{"compound": "TaNbCo4", "space_group": "Pmma", "system": "2 + 2 superlattice", "method": "SevenNet-0 (machine-learned potential)", "B_0 [GPa]": 205}
{"compound": "cubic La3LuO", "space_group": "Pm-3m", "method": "PBEsol", "mean atomic volume [Å^3/atom]": 26.0}
{"compound": "cubic IrNbSi", "space_group": "F-43m", "method": "N12-SX", "calculated band gap [eV]": 1.20}
{"compound": "KNaCu2TeSe", "space_group": "P-3m1", "system": "2 + 2 superlattice", "method": "HSE06", "mean atomic volume [Å^3/atom]": 24.5}
{"compound": "orthorhombic Cu5Ti", "space_group": "Cmmm", "method": "MACE-MPA-0 (machine-learned potential)", "mean atomic volume [Å^3/atom]": 12.9}
{"compound": "orthorhombic ordered Cu3Si0.5Ge0.5", "space_group": "Pmm2", "system": "superlattice, 1/1 stacking", "method": "r2SCAN", "mean atomic volume [Å^3/atom]": 12.0}
{"compound": "tetragonal Ni3PtMn2", "space_group": "P4/mmm", "method": "PBEsol", "ρ_calc [g/cm^3]": 11.15, "average nearest-neighbor distance [Å]": 2.452, "unit-cell parameter a [Å]": 2.939, "cell parameter along the c axis [Å]": 8.295, "average distance d_avg from Mn to the 12 nearest atoms [Å]": 2.586}
{"compound": "tetragonal UOTe", "space_group": "P4/nmm", "method": "AM05+U", "max. atomic spin moment m_s [μB]": 2.273, "experiment": "ordered moment = 2.1 μB (for U, neutron diffraction)"}